Calculated properties

Compound  Space group  System  Theory  Remark  Result
Rb₂NaHoF₆  I4/m  point defect Na_Rb  r²SCAN with HSE06 band edges  4f levels left out  transition level above valence band (+1/0) 2.12 eV; transition level below conduction band (+1/0) 6.77 eV; transition level above valence band (0/-1) 8.57 eV; transition level below conduction band (0/-1) 0.32 eV
BaHf₂O₅  C2/m  point defect Mn_Hf, site 4i at 0.46 0 0.29  hybrid DFT (HSE06)  further charges may be stable  transition level above valence band (-1/-2) 2.90 eV; transition level below conduction band (-1/-2) 2.21 eV
NbSe₂Cl₂  P1̄  point defect O_Cl, site 2i at 0.16 0.99 0.78  hybrid DFT (HSE06)  further charges may be stable  transition level above valence band (0/-1) 1.38 eV; transition level below conduction band (0/-1) 0.49 eV
Sr₃B₂S₆  C2/c  point defect Hᵢ  r²SCAN with HSE06 band edges  -  transition level above valence band (+1/-1) 1.43 eV; transition level below conduction band (+1/-1) 1.87 eV
CdZn₄O₅  I4̄m2  point defect F_O, site 4f at 0 0.5 0.06  hybrid DFT (HSE06)  -  transition level above valence band (+1/0) 1.86 eV; transition level below conduction band (+1/0) 0.02 eV
HfGeO4  I41/a  Ge on Hf's site  r²SCAN with HSE06 band edges  further charges may be stable  transition level above valence band (0/-2) 3.77 eV; transition level below conduction band (0/-2) 2.44 eV
SrS3  P-421m  Sr vacancy  hybrid DFT (HSE06)  further charges may be stable  transition level above valence band (0/-1) 0.46 eV; transition level below conduction band (0/-1) 2.13 eV; transition level above valence band (-1/-2) 0.58 eV; transition level below conduction band (-1/-2) 2.01 eV
SrCa(CO₃)₂  Pmc2₁  point defect Cl_O, site 2b at 0.5 0.15 0.88  r²SCAN with HSE06 band edges  further charges may be stable  transition level above valence band (+1/0) 3.70 eV; transition level below conduction band (+1/0) 3.08 eV; transition level above valence band (0/-1) 3.77 eV; transition level below conduction band (0/-1) 3.01 eV